C6Si5Sn (P3m1, no. 156) by PBE → elastic stiffness constant C13 55.33 GPa, elastic stiffness constant C33 480.4 GPa, elastic stiffness constant C44 128.0 GPa
CHfNZr (P4/mmm, no. 123) by PBEsol → elastic stiffness constant C13 105.3 GPa, elastic stiffness constant C33 591.7 GPa, elastic stiffness constant C44 173.0 GPa, direction-averaged Drude plasma frequency 6.262 eV, free-carrier plasma energy in the ab plane 6.126 eV, unscreened plasma frequency along c 6.525 eV
RuNiAl2 (P4/mmm) by WC → elastic stiffness constant C13 132.6 GPa, elastic stiffness constant C33 340.1 GPa, elastic stiffness constant C44 122.4 GPa
SSeTi (P3m1, no. 156), lattice fixed to that of HfSSe by r²SCAN+D3(BJ) → elastic stiffness constant C13 -1.02 GPa, elastic stiffness constant C33 12.55 GPa, elastic stiffness constant C44 8.23 GPa, Poisson's ratio from the Hill-averaged bulk and shear moduli 0.101
Cd5BeS3Se3 (P3m1) by PBEsol → elastic stiffness constant C13 43.16 GPa, elastic stiffness constant C33 107.6 GPa, elastic stiffness constant C44 15.24 GPa, Poisson's ratio from the Hill-averaged bulk and shear moduli 0.365, aggregate compressional wave velocity VP 4.007 km/s, speed of sound (shear waves, polycrystal) 1.850 km/s
As2In3P (P3m1, no. 156) by PBEsol (remark: doubtful) → elastic stiffness constant C13 34.56 GPa, elastic stiffness constant C33 108.0 GPa, elastic stiffness constant C44 22.42 GPa
Ga2Sr (P6/mmm, no. 191) by LDA → elastic stiffness constant C13 23.48 GPa, elastic stiffness constant C33 68.61 GPa, elastic stiffness constant C44 30.99 GPa, Poisson's ratio from the Hill-averaged bulk and shear moduli 0.210, aggregate compressional wave velocity VP 4.364 km/s, speed of sound (shear waves, polycrystal) 2.644 km/s
C5Si4Sn (P3m1, no. 156) by PBEsol → elastic stiffness constant C13 60.68 GPa, elastic stiffness constant C33 495.6 GPa, elastic stiffness constant C44 125.3 GPa